First-principles data

HgCs3I5 (space group I4/mcm, tetragonal) | PBE | magnetic moment: 0.00 μ_B/atom